Simulation summary

a bilayer of GaSe-type Ga2SeTe (Se-Ga-Ga-Te from the bottom) on GaSe-type Ga2SeTe (Te-Ga-Ga-Se from the bottom) midway between AbbA BccB and AbbA CaaC stacking, sites lettered from the bottom, anions in capitals by rev-vdW-DF2 in Quantum ESPRESSO on VASP's geometries (remark: not checked against measurements; sensitive to the choice of valence shells) → E_rel (reference: AbbA BccB stacking) 16.37 meV per unit cell
GaAs (F-43m) at 6.25% Y occupancy of the Ga site (1.4×10²¹ Y atoms per cm³), periodically doped with neutral impurities, r2SCAN cell parameters from before doping, excluding SOC by TASK on r2SCAN geometries (remark: not checked against measurements) → doped-to-undoped conduction band velocity ratio at the filling level for one electron per dopant, corrected for supercell band folding 0.94, spectral weight of the unfolded conduction band at the level corresponding to one electron per dopant 80 %, Y contribution to the conduction band at the energy reached by filling it with one electron per dopant 9.8 %, wavefunction weight of the undoped conduction band on the replaced atom, at the nominal Fermi level for one electron per impurity atom 3.9 %
bare CoSi₂(111) slab whose topmost trilayer is Si–Co–Si, Ru atom (bonded to 4 O, and to Co of the surface) of intact adsorbed RuO4, surface coverage 0.91 nm⁻² by r2SCAN ΔSCF on r2SCAN+rVV10 geometries (remark: not checked against measurements; partly dissociated, with a bond stretched by over 18%; may be in another magnetic state; at best metastable, as a reacted form is lower; a bond of the surface opens; less sure for a transition metal in a compound) → shift in Ru 3d5/2 core ionisation energy (binding energy plus adsorbate-free surface work function) relative to ruthenium attached to 4 O in RuO₄ gas -10.32 eV, initial-state Ru 3d5/2 binding energy shift (vs. Ru bound to 4 O in gaseous RuO₄, work function of the adsorbate-free surface added) -5.58 eV, final-state (FS) term of the Ru 3d5/2 CLS (ref. Ru bound to 4 O in RuO₄ gas, adsorbate-free surface WF added) -4.74 eV
beta-Si₃N₄, Ge_{Si}–P_{Si} pair, spin-polarized, total moment 1 μB at charge state -2 and 0 μB at charge state -3 by DFT-HSE06 (remark: it has rearranged away from the named sites; one charge is never the lowest (negative U); the pair isn't bound at some charges; such values missed their lab check) → emission bandwidth at 0 K for hole capture by a center of charge -3 0.64 eV
amorphous SiO2 with 4.1 OH per nm², band of the antisymmetric C-H stretch of CH3 bonded to O (the higher in wavenumber of 2 such; 3 modes per cell) at the reacting site after the step O-H* + O-Hf(OMe)3* → (O)2Hf(OMe)2* + MeOH (earlier: Hf(OMe)4 monomer binds at O-H and loses OMe as MeOH), 1.5 nm² cell by r2SCAN+rVV10 (remark: such values missed their lab check in r2SCAN+rVV10; one small patch, and a learned potential made the glass; the product may have lower forms) → ν̃_harm of the band's lowest-wavenumber component 3062 cm^-1, harmonic vibrational frequency of the band's highest mode 3074 cm^-1
CH₂CHNH₂(ads) → CHCHNH₂(ads) + H(ads) on NiSi(010) (Ni/Si termination, b < a < c) by harmonic transition-state theory on optB88-vdW//rev-vdW-DF2 (remark: the same calculation in rev-vdW-DF2 missed its lab check on barriers) → log10 k_f(200 °C) in s⁻¹ -2.1, log10 k_f(300 °C) in s⁻¹ 0.6, log10 k_f(400 °C) in s⁻¹ 2.5, log10 k_b (s⁻¹ per site, unit coverages) at 300 °C 4.6, reactive sticking coefficient at 300 °C (log10) 0.0
oxygen vacancy point defect in non-crystalline Ga₂O₃, 180-atom supercell, sample 6 by HISS + transition-state theory with r2SCAN prefactors (remark: a learned potential made the glass; not checked against measurements; corrected for the glass's own relaxation) → lg(D_0 / cm² s⁻¹), charge state +2, Arrhenius fit over 100–400 °C -0.7
bare germanium (001) wafer surface, 2×1 reconstructed, reaction Si2H6(g) → Si2H5* + H* (dissociative adsorption; Si2H5 goes to the Ge atom and H to the B atom) at the two atoms of one dimer (bare Ge and bare B), surface supercell of 2.56 nm² by transition-state theory on RPBE//r2SCAN+rVV10 (remark: r2SCAN+rVV10 missed its lab check on barriers; a barrierless path may exist; one fragment hasn't reached its own site) → log10(rate/s⁻¹) per free site from the gas at 1 Torr, 300 °C -2.2, log10(rate/s⁻¹) per free site from the gas at 1 Torr, 400 °C -1.5, log10(rate/s⁻¹) per free site from the gas at 1 Torr, 500 °C -1.0